We ran DFT-PBE on Zr3HfO8 (Amm2) and found that its longest Zr–X distance (X = first-shell neighbor) is 2.082 Å.
We ran MEAM (force field) on Fe3Co (Cmmm, no. 65) (-1.5% uniaxial strain along [001]) and found that its E(ε) − E(0) is 1.794 meV per atom and its axial stress under uniaxial loading (tensile positive) is -3.264 GPa.
We ran SCAN on PdAu (R-3m, no. 166) (-0.5% biaxial strain in the (0001) plane) and found that its electronic DOS in a window of about ±0.2 eV centered on the Fermi energy is 0.598 states/eV per atom and its ⟨vF⟩ is 5.511 10⁵ m/s.
We ran MEAM (force field) on FeCo9 (P-6m2, no. 187) (+4.5% uniaxial strain along [1-100], other dimensions held) and found that its E(ε) − E(0) is 19.89 meV per atom and its axial stress under uniaxial loading (tensile positive) is 12.10 GPa.
When α-quartz GeO2 (P3121) is calculated with HSEsol, the calculated VBM–CBM gap is 5.01 eV. In the lab, GeO2 (P3121) shows a band gap of 6.6 eV (hexagonal, quartz type).
When Mg3ZnO4 (Cmmm, no. 65) is calculated with optB86b-vdW, the polycrystalline shear modulus in the Voigt-Reuss-Hill approximation is 107.0 GPa and the polycrystalline Young's modulus (Hill) is 263.7 GPa.
We ran DFT-r2SCAN on PdGe (P63mc) (on the lattice of PbGe) and found that its electronic DOS in a window of about ±0.2 eV centered on the Fermi energy is 0.574 states/eV per atom.
We ran DFT-PBE on V3C2F (P-4m2, no. 115) and found that its a is 2.777 Å, its lattice parameter c is 8.083 Å, its calculated density is 5.216 g cm⁻³, its mean nearest-neighbor separation is 2.104 Å, its shortest V–neighbor distance in the first coordination shell is 2.057 Å and its longest V–X distance (X = first-shell neighbor) is 2.221 Å.
We ran DFT-r2SCAN on HfZrTiN3 (Imm2, no. 44) (+0.8% uniaxial strain along [100]) and found that its cell volume per atom is 11.2 Å^3/atom.
When CaAuAs (P63/mmc, no. 194) (+2% biaxial strain in the (10-10) plane) is calculated with DFT-PBEsol, the calculated VBM–CBM gap is 0.00 eV.
When GeSi2N4 (P21/m, no. 11) (+2.4% uniaxial strain along [001]) is calculated with GFN1-xTB (tight binding), the directionally averaged hole effective mass (harmonic mean) is 2.269 mₑ, the E(ε) − E(0) is 4.457 meV per atom and the axial stress under uniaxial loading (tensile positive) is 5.088 GPa.
We ran DFT-PBEsol on CaTiB4C4 (P4/m, no. 83) and found that its electronic DOS in a window of about ±0.2 eV centered on the Fermi energy is 0.134 states/eV per atom.